Calculated properties

Calculations on Sn2Ge2SeSTe2 [Pm, #6] (at 1 GPa) with PET-OMat-S (machine-learned potential) yield a mean atomic volume of 27.0 Å3/atom.
With r2SCAN meta-GGA, we obtain for Cs2Lu2Bi2S [I4/mmm, #139] (+0.8% uniaxial strain along [100]) a DOS near EF (about ±0.2 eV) of 0.242 states/eV per atom, a ΔE vs. the undeformed cell of 0.485 meV per atom and an applied uniaxial stress (σ > 0 for tension) of 0.644 GPa.
Calculations on Ag5Cu2 [I4/mmm, #139] with DFT (PBEsol) yield an elastic stiffness constant C33 of 144.4 GPa, an elastic stiffness constant C44 of 63.69 GPa, a νH of 0.370, a polycrystalline P-wave velocity of 4.135 km s⁻¹, a S-wave velocity of the polycrystalline material of 1.877 km s⁻¹ and an elastic-constant Debye temperature TD of 254.6 K.
With HSE06 hybrid DFT, we obtain for Ta3V2CN4 [P3m1, #156] a mean atomic volume of 9.9 Å3/atom.
Calculations on NbS2 [P-6m2, #187] with HSE03 yield a DOS near EF (about ±0.2 eV) of 0.775 states/eV per atom.
Calculations on TeAs2 [P-3m1, #164] (+1.5% uniaxial strain along [1-100], other dimensions held) with r2SCAN+D3(BJ) yield a ΔE vs. the undeformed cell of 1.829 meV per atom and an applied uniaxial stress (σ > 0 for tension) of 1.683 GPa.
With r2SCAN meta-GGA, we obtain for Cd4ZnS5 [R3m, #160] an a of 4.081 Å, a lattice parameter c of 50.41 Å, a mass per unit volume of 4.627 g/cm^3, a mean nearest-neighbour distance of 2.480 Å, a distance from cadmium to the closest atom in its first coordination shell of 2.525 Å and a largest Cd–ligand distance in the first coordination shell of 2.545 Å.
Calculations on CoGa2Al6 [P-62m] with PBEsol+DMFT yield a long-time d-shell moment in the paramagnet (maximum over sites) of 0.065 Bohr magnetons, a max. d-shell μ_inst of 1.291 Bohr magnetons and a QP mass enhancement of 1.049.